Computed values

Crystal & Space group & Case & Theory & Remark & Solute–vacancy binding energy (positive = attractive) [eV] \\
\hline
NNb & P-6m2 & vacancy-assisted bismuth migration, on Nb's site, paired with a vacancy of Nb & RPBE on r²SCAN geometries & not checked against measurements & 0.64 \\
Al$_{3}$Ru$_{2}$ & I4/mmm & vacancy-assisted niobium migration, on Al's site, paired with a vacancy of Al & optB86b-vdW on r²SCAN geometries & not checked against measurements; a lower, disordered structure isn't counted & 0.08 \\
CW$_{2}$ & P-31m & vacancy-assisted cadmium migration, on W's site, paired with a vacancy of W & RPBE on r²SCAN geometries & not checked against measurements & 0.47 \\
AlNTi$_{2}$ & P6$_{3}$/mmc & vacancy-assisted magnesium migration, on Al's site, paired with a vacancy of Al & optB86b-vdW on r²SCAN geometries & not checked against measurements & -0.04 \\
B$_{2}$Nb & P6/mmm & vacancy-assisted antimony migration, on Nb's site, paired with a vacancy of Nb & DFT-r2SCAN & not checked against measurements; the ideal crystal is unstable in this method & 0.54 \\
Al$_{3}$Nb & I4/mmm & vacancy-assisted silicon migration, on Al's site, paired with a vacancy of Al & PBEsol on r²SCAN geometries & not checked against measurements & 0.30 \\
NV & P-6m2 & vacancy-assisted sodium migration, on V's site, paired with a vacancy of V & optB86b-vdW on r²SCAN geometries & not checked against measurements; a structure wasn't relaxed in its final electronic state & 0.57 \\
NTa & P-62m & vacancy-assisted rhodium migration, on Ta's site, paired with a vacancy of Ta & optB86b-vdW on r²SCAN geometries & not checked against measurements; may not be converged with the cell's size & -0.06 \\
AlSc & Pm-3m & vacancy-assisted sodium migration, on Al's site, paired with a vacancy of Al & RPBE on r²SCAN geometries & not checked against measurements & -0.02 \\
RuTi & Pm-3m & In migration by the vacancy mechanism, on Ru's site, paired with a vacancy of Ru & RPBE on r²SCAN geometries & not checked against measurements; a structure wasn't relaxed in its final electronic state & 0.08 \\
N$_{3}$Nb$_{4}$ & I4/mmm & vacancy-assisted chromium migration, on Nb's site, paired with a vacancy of Nb & optB86b-vdW on r²SCAN geometries & not checked against measurements & 0.09 \\
AlRh & Pm-3m & vacancy-assisted vanadium migration, on Rh's site, paired with a vacancy of Rh & PBEsol on r²SCAN geometries & not checked against measurements & 0.07 \\